First-principles data

r2SCAN+rVV10 gives Cs4MnSe4 (Ccce) a magnetic moment of 0.33 μB/atom. r2SCAN+U predicts that CuRu2O6 (P4_2/mnm, #136) has an electron occupation of the 3d subshell per copper atom of 9.2, an occupied Cu 3d band center relative to the Fermi level of -3.87 eV, an electron occupation of the 4d subshell per ruthenium atom of 5.7, an occupied Ru 4d band center relative to the Fermi level of -4.15 eV, an electron occupation of the 2p subshell per oxygen atom of 4.8 and an occupied O 2p band center relative to the Fermi level of -4.21 eV. r2SCAN+rVV10 gives Au3NbSe4 (P-43m, #215) an energy offset between the first and second valence bands of 0.00 eV. r²SCAN predicts that SrYAuSi3 (Fmmm, #69) has an E_f of -0.73 eV/atom. r²SCAN gives Zr4AlC2 (Cmcm, #63) (remark: metallic, and in good metals electrons carry most of the heat) a κe (Wiedemann–Franz, 300 K) of 19 W/m·K, a B/G of 1.52, a longitudinal speed of sound of 6.96 km/s, a shear wave velocity of 4.12 km/s, a Debye velocity of 4.57 km/s, a Debye temperature TD of 531 K and an amorphous limit of the lattice thermal conductivity of 1.3 W/m·K. r2SCAN+rVV10 predicts that La5GeSe4 (I4/m) has a Drude plasma frequency of 4.15 eV, an rms electron group velocity at EF of 6.51 ×10⁵ m/s, a product of resistivity and mean free path of 19.2 ×10⁻¹⁶ Ω m², a ħω_p,min of 4.01 eV, an ωp,max of 4.42 eV and a figure of merit ρλ along the optimal transport axis of 16.9 ×10⁻¹⁶ Ω m². r²SCAN gives Mn2PtN (Pmmn, #59) a V/N of 12.1 Å^3/atom. r2SCAN+rVV10 gives Pd2ZrSe3 (P2_1/m, #11) a PDOS(EF) of palladium 4d orbitals per eV per atom of Pd of 0.73, a PDOS(EF) of zirconium 4d orbitals per eV per atom of Zr of 0.33 and a PDOS(EF) of selenium 4p orbitals per eV per atom of Se of 0.62. r2SCAN+rVV10 gives C12H12Cl4N10Zn (P-1) a mean Bader atomic volume of zinc of 12.5 Å^3, a mean Bader atomic volume of carbon of 9.9 Å^3, a mean Bader atomic volume of nitrogen of 13.8 Å^3, a mean Bader atomic volume of hydrogen of 4.7 Å^3 and a mean Bader atomic volume of chlorine of 33.6 Å^3. r²SCAN predicts that rutile-type PdF2 (P42/mnm) has a ΔE to next VB (same spin) of 0.37 eV. r²SCAN gives Ti2Ta2Nb3 (C2/m, #12) a Vzz at the Ti nucleus of -0.58 ×10²¹ V/m², an electric field gradient asymmetry η at the titanium nucleus of 0.88, a magnitude of e²qQ/h at the Ti site of 3.49 MHz, a highest ν_NQR(Ti) of 0.685 MHz, a Vzz at the Ta nucleus of 11.0 ×10²¹ V/m² and an electric field gradient asymmetry η at the tantalum nucleus of 0.45. r²SCAN gives Li2Cu2ThSe4 (C2/m) a calculated minimum direct band gap of 1.04 eV and a calculated Eg (with SOC) of 1.03 eV.